Computed values

When MgCdZn$_4$O$_6$ [P3] (-3% biaxial strain in the (0001) plane) is calculated with r2SCAN meta-GGA, the calculated electronic band gap is 1.31 eV.